Simulation summary

[DFT-r2SCAN] TiV6Mn2 [C2/m]: Ti-site Vzz = 2.00 ×10²¹ V/m², quadrupole asymmetry parameter for titanium = 0.47, modulus of the titanium nuclear quadrupole coupling e²Qq/h = 12.0 MHz, position of the highest-frequency peak in the titanium NQR spectrum = 2.51 MHz, Mn-site Vzz = -1.03 ×10²¹ V/m², quadrupole asymmetry parameter for manganese = 0.66
[DFT-r2SCAN] triclinic BaSbF7 [P-1]: average atomic basin volume of barium from Bader analysis = 24.4 Å³, average atomic basin volume of antimony from Bader analysis = 8.1 Å³, average atomic basin volume of fluorine from Bader analysis = 14.4 Å³
[r²SCAN+rVV10] trigonal PbInSbBr6 [P-31c]: mean net atomic charge of Pb from Bader analysis = 1.21 e, mean net atomic charge of In from Bader analysis = 0.79 e, mean net atomic charge of Sb from Bader analysis = 1.42 e, mean net atomic charge of Br from Bader analysis = -0.57 e
[DFT-r2SCAN] Zr4FeZn [P4/mcc]: logarithmic volume derivative of the magnetic moment = 2.57, bulk modulus (K) = 99.3 GPa
[DFT-r2SCAN] Ba3YRh2O9 [P-3m1]: Curie temperature (Tc) = 326 K, TMF = 609 K, TCW = 609 K, magnon bandwidth W = 485 meV
[DFT-r2SCAN] monoclinic ZrMnZn11 [C2/m]: average atomic basin volume of zirconium from Bader analysis = 16.6 Å³, average atomic basin volume of manganese from Bader analysis = 12.8 Å³, average atomic basin volume of zinc from Bader analysis = 14.7 Å³
[DFT-r2SCAN] ZrVCr [Imma]: maximum integrated spin magnetization within an atomic sphere = 2.27 Bohr magnetons, average spin splitting in the highest 1 eV of occupied states = 0.125 eV, average spin splitting within 1 eV above the conduction band minimum = 0.13 eV, largest transport spin polarization = 33 %, total energy of the lowest non-AM ordering minus that of the lowest AM ordering = 16 meV per magnetic atom
[DFT-r2SCAN] hexagonal Zr6MoSb2 [P-62m]: Im ε_inter at ħω = 0.5 eV = 91, Im ε_inter at ħω = 0.75 eV = 58, Im ε_inter at ħω = 1 eV = 49, Im ε_inter at ħω = 1.25 eV = 36, Im ε_inter at ħω = 1.5 eV = 26, Im ε_inter at ħω = 2 eV = 21
[DFT-HSE06] tetragonal C4H12BrN [P4/nmm]: theoretical min. direct gap = 6.16 eV, bandgap calculated with spin–orbit coupling (SOC) = 5.99 eV, theoretical minimum vertical band gap in the presence of SOC = 6.02 eV
[r²SCAN+SOC] monoclinic C22H42Cl4N4Pd [C2/m]: valence-band spin splitting = 0.00 meV, valence-band spin-splitting constant = 0.00 eV Å, CB spin splitting = 0.00 meV, spin-splitting coefficient αCB = 0.00 eV Å
[DFT-r2SCAN] tetragonal Mg2NiAuN [P4/mmm]: C11 = 172 GPa, C12 = 56.1 GPa, C13 = 87.6 GPa, C33 = 305 GPa, C44 = 57.4 GPa, C66 = 56.4 GPa
[r²SCAN+U] orthorhombic Ni3Cr2O8 [C2221]: Cr–O nearest-neighbor distance = 1.68 Å, Ni–O nearest-neighbor distance = 2.00 Å